Simulation summary

Formula; System; Method; Remark; Pseudocubic short-axis length [Å]; Median of the three pseudocubic lattice parameters [Å]; Long-axis lattice parameter of the pseudocubic cell [Å]
antipolar orthorhombic (Pbca) ZrO2 with Ni on 3.12% of the cation sites and compensating vacancies on 1.56% of the O sites; stress-free, one quasi-random Zr31NiO63 cell; r²SCAN+rVV10; not checked against measurements; 5.028; 5.095; 5.254
m-phase Hf₀.₅Zr₀.₅O₂ (P21/c) with a germanium content of 6.25% of all cations; Hf₁₅Zr₁₅Ge₂O₆₄ SQS supercell, one configuration, matched to the polar phase's (111) plane at -2% biaxial strain, own lowest-energy orientation; DFT (LDA); "not checked against measurements; the monoclinic phase is strongly distorted"; 4.986; 5.093; 5.287
t-HfO₂ (space group P42/nmc) with 12.5% Ta on the cation sublattice and 3.12% compensating cation vacancies per cation site; no applied stress, one SQS realization with cell contents Hf₂₇Ta₄O₆₄; r²SCAN+rVV10; "not checked against measurements; the tetragonal cell is distorted, and is tetragonal only on average"; 5.036; 5.051; 5.187
tetragonal (P42/nmc) HfO₂:Gd with Gd at a cation-site fraction of 6.25% and compensating V_O at an O-site fraction of 1.56%; Hf₃₀Gd₂O₆₃ SQS supercell, one configuration, matched to the polar phase's (001) plane at -2% biaxial strain, own lowest-energy orientation; DFT (LDA); not checked against measurements; 4.896; 5.075; 5.095
tetragonal (P42/nmc) ZrO₂ doped with Sn on 3.12% of the cation sites, plus uncompensated vacancies on 3.12% of the O sites; no applied stress, one SQS realization with cell contents Zr₃₁SnO₆₂; r²SCAN+rVV10; not checked against measurements; 5.084; 5.086; 5.202
antipolar Pbca-Hf₀.₅Zr₀.₅O₂ with 6.25% of the host cations replaced by indium and 6.25% by tantalum; no applied stress, one SQS realization with cell contents Hf₁₄Zr₁₄In₂Ta₂O₆₄; r²SCAN+rVV10; not checked against measurements; 5.007; 5.064; 5.233
antipolar o-ZrO₂ (Pbca) containing 12.5% Al and 6.25% Si on a cation basis plus compensating V_O on 3.12% of the O sublattice; no applied stress, one SQS realization with cell contents Zr₂₆Al₄Si₂O₆₂; r²SCAN+rVV10; not checked against measurements; 4.995; 5.049; 5.145
antipolar orthorhombic Pbca Hf₀.₅Zr₀.₅O₂ with a magnesium cation fraction of 3.12% and a compensating oxygen-vacancy concentration of 1.56% of O sites; Zr₁₆Hf₁₅MgO₆₃ SQS supercell, one configuration, matched to the polar phase's (001) plane at -2% biaxial strain, own lowest-energy orientation; DFT-r2SCAN; not checked against measurements; 4.948; 5.153; 5.255
tetragonal (P42/nmc) HfO2 with Y on 12.5% of the cation sites, Ge on 6.25% of the cation sites and compensating vacancies on 3.12% of the O sites; stress-free, one quasi-random Hf26Y4Ge2O62 cell; r²SCAN+rVV10; "not checked against measurements; the tetragonal cell is distorted, and is tetragonal only on average"; 5.079; 5.109; 5.123
Ce-doped orthorhombic Pbcn HfO₂ with 6.25% of cation sites doped; Hf₃₀Ce₂O₆₄ SQS supercell, one configuration, matched to the polar phase's (111) plane at +3% biaxial strain, own lowest-energy orientation; DFT-r2SCAN; not checked against measurements; 5.050; 5.253; 5.597
tetragonal (P42/nmc) HfO2 with Zr on 75% of the cation sites; stress-free, one quasi-random Zr24Hf8O64 cell; DFT-r2SCAN; -; 5.084; 5.084; 5.220
tetragonal (P42/nmc) Hf0.5Zr0.5O2; clamped to the polar phase's (011) plane at -2% biaxial strain, in its own lowest orientation, one quasi-random Hf16Zr16O64 cell; r²SCAN+rVV10; not checked against measurements; 5.048; 5.048; 5.145
undoped tetragonal ZrO₂ (P42/nmc) with charge-uncompensated vacancies on 1.56% of O sites; lattice-matched to the (001) plane of the polar phase at +2% biaxial strain, in its own lowest-energy orientation, Zr₃₂O₆₃ supercell; DFT (LDA); "not checked against measurements; the tetragonal cell is distorted, and is tetragonal only on average"; 5.090; 5.117; 5.317
ZrO₂ in the tetragonal P42/nmc structure with Gd replacing 3.12% of the cations and F replacing 1.56% of the anions; no applied stress, one SQS realization with cell contents Zr₃₁GdO₆₃F; r²SCAN+rVV10; not checked against measurements; 5.095; 5.095; 5.212
polar orthorhombic Hf₀.₅Zr₀.₅O₂ (space group 29) with cation-site Al at 6.25% and compensating O vacancies on 1.56% of the O sublattice; Hf₁₅Zr₁₅Al₂O₆₃ SQS supercell, one configuration, matched to the polar phase's (001) plane at +2% biaxial strain, own lowest-energy orientation; r²SCAN+rVV10; not checked against measurements; 4.964; 5.119; 5.345
tetragonal (P42/nmc) Hf₀.₅Zr₀.₅O₂ co-doped with Gd on 12.5% and Ge on 6.25% of the cation sites, with compensating vacancies on 3.12% of the O sites; no applied stress, one SQS realization with cell contents Hf₁₃Zr₁₃Gd₄Ge₂O₆₂; r²SCAN+rVV10; not checked against measurements; 5.097; 5.133; 5.155
m-phase Hf₀.₅Zr₀.₅O₂ (P21/c) with a silicon content of 6.25% of all cations; Hf₁₅Zr₁₅Si₂O₆₄ SQS supercell, one configuration, matched to the polar phase's (111) plane at -2% biaxial strain, own lowest-energy orientation; r²SCAN+rVV10; "not checked against measurements; the monoclinic phase is strongly distorted"; 5.015; 5.144; 5.358
monoclinic (P21/c) ZrO2 with Ca on 3.12% of the cation sites and Ta on 6.25% of the cation sites; stress-free, one quasi-random Zr29Ta2CaO64 cell; DFT (LDA); not checked against measurements; 5.081; 5.179; 5.234
polar orthorhombic Hf₀.₅Zr₀.₅O₂ (space group 29) with cation-site Sc at 6.25% and compensating O vacancies on 1.56% of the O sublattice; Hf₁₅Zr₁₅Sc₂O₆₃ SQS supercell, one configuration, matched to the polar phase's (111) plane at -2% biaxial strain, own lowest-energy orientation; DFT-PBEsol; not checked against measurements; 5.005; 5.037; 5.184
m-phase ZrO₂ (P21/c) with a tin content of 25% of all cations; no applied stress, one SQS realization with cell contents Zr₂₄Sn₈O₆₄; DFT (LDA); not checked against measurements; 5.096; 5.127; 5.300
tetragonal P42/nmc phase of HfO₂ in which strontium replaces 6.25% of the cations, filling consecutive cation planes normal to the polar phase's b axis one at a time, and 3.12% of the oxygen atoms are removed for charge balance; relaxed lattice, Hf₃₀Sr₂O₆₂ simulation cell; r²SCAN+rVV10; "not checked against measurements; the tetragonal cell is distorted, and is tetragonal only on average"; 5.100; 5.113; 5.113
antipolar Pbca-HfO₂ with 12.5% of the host cations replaced by gallium and 12.5% by tantalum; no applied stress, one SQS realization with cell contents Hf₂₄Ga₄Ta₄O₆₄; DFT (LDA); not checked against measurements; 4.905; 4.965; 5.128
tetragonal (P42/nmc) ZrO₂:Ga with Ga at a cation-site fraction of 6.25% and compensating V_O at an O-site fraction of 1.56%; Zr₃₀Ga₂O₆₃ SQS supercell, one configuration, matched to the polar phase's (111) plane at 0% biaxial strain, own lowest-energy orientation; DFT-PBEsol; not checked against measurements; 5.059; 5.068; 5.186
antipolar o-Hf₀.₅Zr₀.₅O₂ (Pbca) containing 12.5% Al and 6.25% Si on a cation basis plus compensating V_O on 3.12% of the O sublattice; no applied stress, one SQS realization with cell contents Hf₁₃Zr₁₃Al₄Si₂O₆₂; DFT (LDA); not checked against measurements; 4.908; 5.010; 5.108